Simulation summary

With rev-vdW-DF2, we obtain for CH3O on Ru(0001) with 9.8 preadsorbed CO per nm² (1.02 nm² of surface per periodic cell) a d_min(O–Ru), adsorbate O to surface Ru of 2.16 Å, a largest C-H bond length inside the adsorbate of 1.10 Å and a d_C–O of the adsorbed species of 1.46 Å.
With rev-vdW-DF2, we obtain for COOH on the Al/Ru-terminated (110) surface of RuAl a d_min(O–Ru), adsorbate O to surface Ru of 2.12 Å, a d_min(C–Ru), adsorbate C to surface Ru of 2.02 Å, a largest O-C bond length inside the adsorbate of 1.35 Å and a d_O–H of the adsorbed species of 0.98 Å.